{"compound": "ZnHgCdTe3", "space_group": "Imm2", "method": "DFT (PBEsol)", "remark": "doubtful: the gap is so narrow that the bands may be inverted", "hole effective mass mh* harmonically averaged over directions [m0]": 0.070}
{"compound": "Pb3SnF8", "space_group": "Pm-3m", "method": "DFT (PBEsol)", "hole effective mass mh* harmonically averaged over directions [m0]": 2.278, "Hill-averaged shear modulus GH [GPa]": 23.56, "VRH Young's modulus [GPa]": 64.21, "maximum zone-centre phonon frequency ω_max of the modelled cell [1/cm]": 327.4, "ν_VRH": 0.363, "longitudinal sound velocity vl (polycrystalline) [km/s]": 3.861}
{"compound": "ε-InSe", "space_group": "P-6m2", "expt.": "InSe (hexagonal): hole mass = 0.5 m_e (in the basal plane)", "method": "rSCAN", "hole effective mass mh* harmonically averaged over directions [m0]": 0.185}
{"compound": "tetragonal Pb3O4", "method": "DFT (r2SCAN)", "hole effective mass mh* harmonically averaged over directions [m0]": 1.172}
{"compound": "SnRbCsBr6", "space_group": "F-43m", "method": "DFT (PBEsol)", "remark": "doubtful", "hole effective mass mh* harmonically averaged over directions [m0]": 1.096}
{"compound": "ordered InSe0.5S0.5", "space_group": "P3m1", "system": "sheet, N = 2 layers", "method": "vdW-DF-C09", "hole effective mass mh* harmonically averaged over directions [m0]": 3.073}
{"compound": "Bi2Te3", "space_group": "R-3m", "expt.": "hole mass = 0.21 m_e (300 K)", "method": "PBE+D3(BJ)", "remark": "doubtful: the gap is so narrow that the bands may be inverted", "hole effective mass mh* harmonically averaged over directions [m0]": 0.058}
{"compound": "Al10InYN12", "space_group": "P-1", "method": "LAK", "remark": "doubtful", "hole effective mass mh* harmonically averaged over directions [m0]": 0.657}
{"compound": "SnGeS4", "space_group": "I41/a", "system": "sheet, 3 layers", "method": "rev-vdW-DF2", "remark": "doubtful", "hole effective mass mh* harmonically averaged over directions [m0]": 0.881}
{"compound": "In2Ga2AlAs5", "space_group": "Cm", "method": "DFT (r2SCAN)", "hole effective mass mh* harmonically averaged over directions [m0]": 0.124}
{"compound": "ordered Rb0.5K0.5ZnF3", "space_group": "Fm-3m", "method": "DFT (PBEsol)", "remark": "doubtful", "hole effective mass mh* harmonically averaged over directions [m0]": 1.120}
{"compound": "Mg4Zn3HgSe2Te6", "space_group": "Cm", "method": "PBEsol+D3(BJ)", "hole effective mass mh* harmonically averaged over directions [m0]": 0.593}
{"compound": "BiSbSe2Te", "space_group": "R3m", "method": "PBE+D3(BJ)", "hole effective mass mh* harmonically averaged over directions [m0]": 0.128, "Hill-averaged shear modulus GH [GPa]": 24.63, "VRH Young's modulus [GPa]": 61.22, "C11 [GPa]": 83.61, "C12 [GPa]": 24.11}
{"compound": "Na4B2O5", "space_group": "C2/c", "method": "DFT (LDA)", "remark": "doubtful", "hole effective mass mh* harmonically averaged over directions [m0]": 6.957}
{"compound": "ZnMgHg2Cd2Te6", "space_group": "C2", "method": "DFT (PBEsol)", "remark": "doubtful: it relaxed to a cell whose proportions differ from the given one's by over 8%", "hole effective mass mh* harmonically averaged over directions [m0]": 0.109, "mixing energy relative to CdHgZnTe3 and CdHgMgTe3 in the Imm2 structure [meV atom⁻¹]": -0.020}
{"compound": "NaLiCu2O2", "space_group": "Immm", "method": "DFT (PBEsol)", "remark": "doubtful", "hole effective mass mh* harmonically averaged over directions [m0]": 2.798}
{"compound": "ordered Cs0.25Rb1.75O", "space_group": "P-43m", "method": "DFT (PBEsol)", "hole effective mass mh* harmonically averaged over directions [m0]": 2.868, "mixing energy relative to Rb2O and Cs2O in the Fm-3m structure [meV atom⁻¹]": 3.980}
{"compound": "Bi2InAg3O6", "space_group": "C2/m", "method": "DFT (PBE)", "hole effective mass mh* harmonically averaged over directions [m0]": 1.649, "maximum zone-centre phonon frequency ω_max of the modelled cell [1/cm]": 532.8}
{"compound": "Pb5S4Te", "space_group": "C2/m", "method": "DFT (PBE)", "remark": "doubtful", "hole effective mass mh* harmonically averaged over directions [m0]": 0.147}
{"compound": "Sn4Pt3PdTi4", "space_group": "P-43m", "method": "DFT (PBEsol)", "hole effective mass mh* harmonically averaged over directions [m0]": 0.782}
{"compound": "GeSiO4", "space_group": "F222", "method": "DFT (PBEsol)", "remark": "doubtful", "hole effective mass mh* harmonically averaged over directions [m0]": 2.508}
{"compound": "ordered Cd0.5Mg0.25Zn0.25Se", "space_group": "Pm", "method": "DFT (PBEsol)", "hole effective mass mh* harmonically averaged over directions [m0]": 0.281, "Hill-averaged shear modulus GH [GPa]": 16.98, "VRH Young's modulus [GPa]": 46.05, "maximum zone-centre phonon frequency ω_max of the modelled cell [1/cm]": 288.9, "mixing energy relative to CdZnSe2 and CdMgSe2 in the Pmc21 structure [meV atom⁻¹]": 4.497, "ν_VRH": 0.356}
{"compound": "La4HfZr2O12", "space_group": "R-3", "method": "DFT (PBE)", "hole effective mass mh* harmonically averaged over directions [m0]": 1.116}
{"compound": "ordered In0.5Ga0.5N", "space_group": "Cm", "method": "PBE+D3(BJ)", "hole effective mass mh* harmonically averaged over directions [m0]": 0.165}